compound  symmetry  functional  result
C10H6N2O4  P-1  r2SCAN+rVV10  electron mass (at 12° from the normal to the ab plane) 6.0 m_e; electron mass (at 21° from a) 13 m_e; electron mass (at 22° from b) 19 m_e
Rh6YGe4  P-6m2  DFT (r2SCAN)  reflectance (450 nm) 51 %; reflectance (550 nm) 49 %; reflectance (633 nm) 55 %; reflectance (650 nm) 56 %